With r2SCAN+rVV10, we obtain for the etch step (*Si)2(*SiH)SiH + H(g) → (*Si)(*SiH)SiH2 + *Si• (H• breaking the Si-Si back bond; biaxially strained by -2%) on (2×1) Si(100) with one hydrogen atom chemisorbed on each atom of the surface dimers (1.14 nm² supercell) (remark: this method missed its lab check on barriers; for an etchant aimed at that atom, though a free one may go elsewhere; no saddle was found; semilocal DFT tends to lower or remove radicals' barriers) an activation barrier (from the start of the path) of 0.00 eV. Calculations on H₂O₂(ads) → 2 OH(ads) on Mo(110) with 10.7 preadsorbed O atoms per nm² (1.12 nm² surface supercell) with optB88-vdW//rev-vdW-DF2 (remark: not checked against measurements; an adsorbed state may be short-lived; the layer has a lower arrangement that the search missed) yield a reaction energy (each species adsorbed separately) of -5.09 eV. With PBE0-D3(BJ) on r2SCAN+rVV10 geometries, we obtain for the reaction B-N + CH3OH → B-OCH3 + H-N of one molecule with one B-N bond in Si₂₈B₂₄N₅₄C₈H₁₀ model of amorphous SiBCN with 8 at.% hydrogen (at one 1.47 Å bond selected for low product energy, attacked B coordinated by 3 N, leaving N by 3 B, B–N–B angles of 96° and 118° to the breaking bond) (remark: the same calculation in r2SCAN+rVV10 missed its lab check on reaction energies; the glass is a bond-switching model; this glass's gap and easiest reactions may be those of defects; the molecule splits at another bond first; the attacked bond doesn't fully break) a reaction energy (from the free gas and the empty glass, negative if favourable) of -2.61 eV. Calculations on the band of the antisymmetric C-H stretch of CH3 bonded to Si (6 modes per cell) at the reacting site before the step O-SiMe3* + Al2Me6 → O-Al2Me5* + SiMe4 (earlier: SiMe3(NMe2) binds at O-H and loses NMe2 as HNMe2) on hydroxylated (101) face of α-cristobalite SiO₂ with 4.9 OH nm⁻² present as single silanols (1.6 nm² supercell) with DFT (PBEsol) (remark: not checked against measurements) yield an infrared intensity (per cell, field normal to the surface) of 7.7 km/mol. Calculations on P on C's site next to Ti on Si's site in 4H-SiC (P63mc) (4H polytype, charge +1, on the C site with 4 Si at 1.89 Å and the Si site with 4 C at 1.88 to 1.89 Å) with DFT (r2SCAN) yield a Bader charge of Si (one atom 4.5 Å from the defect's centre) of 2.73 e and a Bader charge of Si (one atom 5.5 Å from the defect's centre) of 2.71 e. Calculations on the recoil ejection of Hf from the surface of hydroxylated monoclinic HfO2(-111), with 2.3 terminal OH, 2.3 bridging OH and 2.3 H2O per nm² (Hf bonded to 6 O atoms of the slab and 2.31 Å lower than the highest atom, initial velocity along the outward normal, 1.31 nm² supercell, T = 0 K) with DFT (r2SCAN) (remark: not checked against measurements) yield a frozen-atom removal energy (to take neutral Hf far away with every atom frozen) of 24.72 eV. With ωB97M-V//ωB97X-D3(BJ), we obtain for gaseous TiCl3(dmp) (name: trichloro(3-dimethylaminopropyl)titanium) (remark: not checked against measurements; the ion is at best metastable) an adiabatic ionization energy of 8.16 eV. Calculations on the reaction HCl(g) → HCl(surface, split or whole) on initially bare hexagonal La2O3(0001), after adsorbing 3.3 HCl per nm² (1.20 nm² cell) with RPBE//r2SCAN+rVV10 (remark: not checked against measurements; a rebuilt layer, which a real surface needn't reach) yield a mean reaction energy (from zero up to this coverage) of -1.42 eV and a mean reaction energy (from 1.7 per nm² up to this coverage) of -1.54 eV.